DFT results

Al5GeP4 (space group R3m), (11-26) surface by DFT (PBEsol) -> surface energy σ 0.97 J/m2
cubic Al3Y2La3O12 (110) surface (space group Ia-3d) by DFT (r2SCAN) -> surface energy σ 1.95 J/m2
trigonal Sc2CsS3 (10-10) surface (space group P-3m1) by DFT-LDA -> surface energy σ 0.75 J/m2
monoclinic FeMnSi2 (111) surface (space group P2_1) by DFT (r2SCAN) -> surface energy σ 2.02 J/m2
hexagonal SnGa2Ni3 (10-11) surface (space group P-6m2), ISPIN = 1 by DFT (r2SCAN) -> surface energy σ 1.57 J/m2
TlSe2 (space group I4/mcm), (101) surface by DFT (r2SCAN) -> surface energy σ 0.22 J/m2
rhombohedral Nb9HfC2P7SBr (0001) surface (space group R3m) by r²SCAN+D4 -> surface energy σ 0.24 J/m2
orthorhombic Re3Ta5Sc6N16 (302) surface (space group Amm2) by DFT (PBEsol) -> surface energy σ 2.58 J/m2
tetragonal Pd3LaCa4 (001) surface (space group I4/mcm) by DFT (r2SCAN) -> surface energy σ 0.53 J/m2
monoclinic Au2Cu6Pd4Y (110) surface (space group Cm) by DFT (r2SCAN) -> surface energy σ 1.49 J/m2
hexagonal Al3PtNi2La3 (11-21) surface (space group P-62m), ISPIN = 1 by DFT (r2SCAN) -> surface energy σ 1.13 J/m2
monoclinic Si15O8N14 (100) surface (space group Pc) by DFT (r2SCAN) (remark: may be polar) -> surface energy σ 2.30 J/m2